rev-vdW-DF2 predicts that the TaBr5* → TaBr4* + Br* step on Al-terminated Al3Ta(110) at a C2H5 precoverage of 5.0 nm⁻² (surface cell area 1.4 nm²) (remark: the layer rearranges into a higher form than its reference, and a lower one may exist) has a length of the breaking Ta-Br bond in the transition state of 3.63 Å, a rigid-slab imaginary frequency at the first-order saddle point, given as a positive number of 19 cm^-1, a Bader charge on the adsorbate in the transition state (net) of -0.52 e and a ZPE difference between transition state and initial state of -0.01 eV.